Simulation summary

According to DFT (r2SCAN), an In atom (bonded to 6 O; 3.02 Å from the defect) at interstitial H (charge +1; as a hydroxyl; nearest metals Ga at 2.4 Å, In at 2.6 Å, In at 2.7 Å, In at 3.0 Å and Ga at 3.1 Å) in a-InGaO (In:Ga = 1:2) (remark: such values missed their lab check, which had only other elements; a learned potential made the glass) has a quadrupole coupling C_Q of ¹¹⁵In of 283 MHz and a field-gradient asymmetry η of 0.82.